Computed values

Ti2NbN3 (titanium niobium nitride) [Immm]
functional: MACE-MPA-0 (machine-learned potential)
remark: without LO-TO splitting
maximum zone-center phonon frequency (no LO-TO splitting): 522 1/cm

Pt2GeSi [Pmma], (100) surface, 9.8 Å film
functional: GGA-PBEsol
remark: doubtful
E_vac − E_F: 4.90 eV

intermetallic FePtNi6 [P4/mmm]
functional: DFT-LDA
DOS within ~0.4 eV of E_F: 1.323 states/eV per atom
spin polarisation in the vicinity of the Fermi level: -45.40 %
largest atomic spin magnetic moment: 2.764 Bohr magnetons

Al3PAs2 [I-4m2], Ga atom occupying an Al lattice site (next to 4 As), 1 in 15
functional: MACE-MPA-0+D3(BJ) (machine-learned potential)
substitution energy E_sub: 0.22 eV

InGaBi2 [P-4m2], (001) surface, 14.3 Å film
functional: GGA-PBEsol
average nearest-neighbor distance: 2.993 Å
slab thickness d between the centres of the outermost atoms: 13.14 Å
shortest interatomic distance: 2.953 Å

Hf3ZrO8 (hafnium zirconium oxide) [P1]
functional: TPSS
remark: doubtful: it includes the strain energy of another functional's geometry
formation energy from the elements: -3.60 eV per atom

WHfMoReSe8 [Pmm2]
functional: PBE+D3(BJ)
formation energy from the elements: -0.59 eV per atom

intermetallic WMo(010) surface [Cmmm], 4.4 Å film
functional: MACE-MPA-0 (machine-learned potential)
surface formation energy: 2.83 J m-2